{"compound": "zinc-blende BN", "system": "defect pair of the N vacancy and a substitutional Be impurity at the B site, charge -1, spin 1/2, about Cs symmetry, nucleus: B with 3 N at 1.54 to 1.57 Å, with the most spin", "method": "HSE06", "remark": "in a test radical the isotropic part was over 25% off the all-electron value", "¹¹B isotropic HFCC [MHz]": 293, "¹¹B anisotropic hyperfine constant b (A∥ = a + 2b) [MHz]": 36.5}
{"compound": "(110)-oriented silicon with hydrogen surface termination outside the reaction site", "system": "those unreacted Si-H bonds that were held in place (7 per cell) around the step SiH2Cl2(g) → SiH2Cl* + Cl* (at two bonded surface atoms (bare Si and bare Ge)), 1.3 nm² cell", "method": "finite-field PBEsol", "remark": "not checked against measurements; the product may have lower forms; each bond is taken as a local mode", "integrated molar absorption coefficient summed over their IR stretching bands (after the step, field normal to the surface) [km/mol]": 35}